Simulation summary

HSE run on Ta4MoSe10 (#160) finished: sizes of the largest moments within atomic spheres (Ta) = 0.44 μB
HSE run on BiCoPa2O8 (#82) finished: sizes of the largest moments within atomic spheres (Co) = 3.02 μB, sizes of the largest moments within atomic spheres (O) = 0.15 μB